Computed values

| Crystal | System | Theory | Remark | ΔE_elec of reaction [eV] | Reaction free energy at 200 °C with each gas at 1 bar [eV] | Reaction free energy at 300 °C with each gas at 1 bar [eV] | Reaction free energy at 400 °C with each gas at 1 bar [eV] |
|---|---|---|---|---|---|---|---|
| the reaction IrCl(CO)3(g) + 1/2 Zn(C2H5)2(g) → Ir(s) + 1/2 ZnCl2(g) + 1/2 C2H4(g) + 1/2 C2H6(g) + 3 CO(g) | - | RPBE//rev-vdW-DF2 | this method missed its lab check, putting depositions too far uphill | 1.25 | -0.83 | -1.22 | -1.61 |
| the reaction 1/2 Mo3Si(s) + MoOCl4(g) → 2 MoCl2(s) + 1/2 SiO2(s) + 1/2 Mo(s) | - | optB88-vdW//rev-vdW-DF2 | this method missed its lab check, putting depositions too far uphill | -3.91 | -2.71 | -2.48 | -2.25 |
| reaction 1/2 [RuCl2(CO)3]2(g) + HCOOH(g) → Ru(s) + CO2(g) + 3 CO(g) + 2 HCl(g) | - | rev-vdW-DF2 | this method missed its lab check, putting depositions too far uphill | 3.18 | -0.22 | -0.84 | -1.46 |
| reaction Co(CH2CHCH2)(CO)3(g) + 2 SiH3CH3(g) → CoSi2(s) + 3/2 C2H4(g) + C2H2(g) + 3 CO(g) + 9/2 H2(g) | - | r²SCAN+rVV10//rev-vdW-DF2 | this method missed its lab check, putting depositions too far uphill | 5.48 | 0.59 | -0.28 | -1.16 |
| reaction MoOCl4(g) → Mo(s) + 2 Cl2(g) + 1/2 O2(g) | - | RPBE//rev-vdW-DF2 | this method missed its lab check, putting depositions too far uphill | 6.66 | 5.67 | 5.48 | 5.29 |
| reaction Ta(CH3)3Cl2(g) + 5 Al(CH3)3(g) → Al3Ta(s) + 3/2 Al(CH3)2Cl(g) + 1/2 AlCl(g) + 15 CH3(g) | - | optB88-vdW//rev-vdW-DF2 | this method missed its lab check, putting depositions too far uphill | 25.17 | 16.95 | 15.50 | 14.07 |
| reaction 5 Al(CH3)3(g) + TiF4(g) → TiAl(s) + 4 Al(CH3)2F(g) + 7 CH3(g) | - | r²SCAN+rVV10//rev-vdW-DF2 | this method missed its lab check, putting depositions too far uphill | 10.58 | 6.73 | 6.04 | 5.36 |
| the reaction 3 RhCp(CO)2(g) + 8 SiH2I2(g) → Rh3Si4(s) + 3 CpH(g) + 4 SiI4(g) + 6 CO(g) + 13/2 H2(g) | - | rev-vdW-DF2 | this method missed its lab check, putting depositions too far uphill | -1.58 | -6.26 | -7.15 | -8.05 |
| reaction Ni(CH2CHCH2)2(g) + 2 SiH3CH3(g) → NiSi2(s) + 2 CH3CHCH2(g) + H2(g) + 2 CH4(g) | - | rev-vdW-DF2 | this method missed its lab check, putting depositions too far uphill | -3.57 | -4.49 | -4.72 | -4.95 |
| reaction 2 CoCp(CO)2(g) + 5 Al(CH3)3(g) + 15/2 H2(g) → Co2Al5(s) + 2 CH3CHCH2(g) + 2 C2H4(g) + 4 CO(g) + 10 CH3(g) + 5 CH4(g) | - | optB88-vdW//rev-vdW-DF2 | this method missed its lab check, putting depositions too far uphill | 13.32 | 7.92 | 6.76 | 5.65 |
| reaction 5 Al(C2H5)3(g) + TaI5(g) → Ta(s) + 5 Al(C2H5)2I(g) + 5/2 C2H4(g) + 5/2 C2H6(g) | - | rev-vdW-DF2 | this method missed its lab check, putting depositions too far uphill | -1.84 | -4.63 | -5.19 | -5.73 |
| reaction 1/2 [RhCl(CO)2]2(g) + 1/2 H2O(g) → Rh(s) + 1/2 CO2(g) + 3/2 CO(g) + HCl(g) | - | r²SCAN+rVV10//rev-vdW-DF2 | this method missed its lab check, putting depositions too far uphill | 1.38 | -0.05 | -0.31 | -0.57 |
| reaction 2 TaCl5(g) + 13/2 [AlH(CH3)2]2(g) → Ta2Al(s) + 5 Al(CH3)3(g) + 4 Al(CH3)2Cl(g) + 3 Al(CH3)Cl2(g) + 13/2 H2(g) | - | rev-vdW-DF2 | this method missed its lab check, putting depositions too far uphill | 0.01 | -7.57 | -9.04 | -10.50 |
| reaction Cu(dmap)2(g) + H2(g) → Cu(s) + 2 Hdmap(g) | Hdmap: 1-dimethylamino-2-propanol, dmap: 1-dimethylamino-2-propoxide | RPBE//rev-vdW-DF2 | this method missed its lab check, putting depositions too far uphill | -1.83 | -1.96 | -2.03 | -2.09 |
| reaction Ru(acac)2(CO)2(g) + AlCl3(g) + 5/2 H2(g) → RuAl(s) + 2 CH3CCC(CH3)O(g) + 2 CO(g) + 3 HCl(g) + 2 H2O(g) | acac: acetylacetonate | rev-vdW-DF2 | this method missed its lab check, putting depositions too far uphill | 7.76 | 3.73 | 2.92 | 2.11 |
| reaction Ni(Me-amd)2(g) + 2 Al(C2H5)3(g) → Ni(s) + 2 Al(Me-amd)(C2H5)2(g) + C2H4(g) + C2H6(g) | Me-amd: N,N'-dimethylacetamidinate | RPBE//rev-vdW-DF2 | this method missed its lab check, putting depositions too far uphill | -3.64 | -4.18 | -4.30 | -4.41 |